Simulation summary

LAK on r2SCAN geometries gives an O atom (bonded to 3 In and 1 Ga at 1.89 to 2.30 Å) in a-InGaZnO4 cooled at a rate of 3 × 10¹² K/s (pristine structure from quench run 5) (remark: such values missed their lab check; a learned potential made the glass) a quadrupole coupling C_Q of ¹⁷O of -1.97 MHz.